1. RbLiF2 in C2/c, (110) surface, ending in Li over F: r2SCAN occupied surface-state level above the bulk VBM 0.47 eV, directionally averaged tensile surface stress 0.3 N/m
2. NaPr2OsO6 in P21/c, (001) surface, ending in half a plane of Pr over O: r2SCAN (remark: 4f levels left out) occupied surface-state level above the bulk VBM 0.19 eV, directionally averaged tensile surface stress 0.3 N/m
3. Cs3W2Cl9(10-11) surface in P63/mmc, outermost layer Cl, subsurface Cs: r²SCAN+U+rVV10 occupied surface-state level above the bulk VBM 0.37 eV, unoccupied surface-state position below the conduction band edge 0.25 eV, directionally averaged tensile surface stress 0.0 N/m
4. SrSiO3 in Pm-3m, (211) surface, ending in half a plane of O over SrSiO: r2SCAN occupied surface-state level above the bulk VBM 0.16 eV, directionally averaged tensile surface stress 0.3 N/m
5. Sr2Mn2O5(100) surface in Pbam, outermost layer O (out of SrO), subsurface Mn, Sr (out of SrO) and O: r²SCAN+U occupied surface-state level above the bulk VBM 0.32 eV, unoccupied surface-state position below the conduction band edge 0.76 eV, directionally averaged tensile surface stress 0.9 N/m
6. zinc cyanamide(110) surface in I-42d, outermost layer N, subsurface C: r2SCAN occupied surface-state level above the bulk VBM 0.61 eV, directionally averaged tensile surface stress -0.4 N/m
7. huntite-type neodymium ferroborate(01-12) surface, outermost layer a half layer of O, subsurface FeB, a half layer of O and O: r²SCAN+U (remark: 4f levels left out) occupied surface-state level above the bulk VBM 0.44 eV, unoccupied surface-state position below the conduction band edge 0.40 eV, directionally averaged tensile surface stress 1.7 N/m
8. Tb3GaO6(010) surface in Cmc21, outermost layer 2 O, subsurface O: r2SCAN (remark: 4f levels left out) occupied surface-state level above the bulk VBM 0.68 eV, unoccupied surface-state position below the conduction band edge 0.61 eV, directionally averaged tensile surface stress 1.4 N/m
9. La4Ga2O9 cuspidine(011) surface, outermost layer 2 O (out of 3 O), subsurface O, O, 2 Ga, 2 La, O (out of 3 O) and O: r2SCAN occupied surface-state level above the bulk VBM 0.98 eV, unoccupied surface-state position below the conduction band edge 0.14 eV, directionally averaged tensile surface stress 0.3 N/m
10. Ag3TaTe2Se2(100) surface in Cmm2, outermost layer Te, subsurface a half layer of Ag and AgTaSe2: r²SCAN+rVV10 occupied surface-state level above the bulk VBM 0.14 eV, directionally averaged tensile surface stress 0.0 N/m
11. CaIrO3-type magnesium metagermanate(021) surface, outermost layer a half layer of Ge, subsurface O: r2SCAN occupied surface-state level above the bulk VBM 0.42 eV, unoccupied surface-state position below the conduction band edge 0.22 eV, directionally averaged tensile surface stress -1.5 N/m
12. CsSi(P2O7)F(100) surface in P21, outermost layer O, subsurface F, O and Si: r2SCAN occupied surface-state level above the bulk VBM 1.51 eV, directionally averaged tensile surface stress -0.3 N/m
13. calcium selenate(112) surface in I41/a, outermost layer O, subsurface O, O and O: r2SCAN occupied surface-state level above the bulk VBM 0.47 eV, directionally averaged tensile surface stress 1.3 N/m
14. Mg5TeSe4 in I-4m2, (100) surface, ending in Mg5TeSe4 over Mg5TeSe4: r²SCAN+rVV10 occupied surface-state level above the bulk VBM 0.20 eV, directionally averaged tensile surface stress 0.1 N/m
15. MgGaF5 in C2221, (130) surface, ending in F over F and Ga: r2SCAN occupied surface-state level above the bulk VBM 1.51 eV, directionally averaged tensile surface stress 0.3 N/m
16. cesium thiocyanate(100) surface in Pnma, outermost layer S, subsurface C (out of CsC), N, Cs (out of CsC) and S: r²SCAN+rVV10 occupied surface-state level above the bulk VBM 0.99 eV, directionally averaged tensile surface stress 0.1 N/m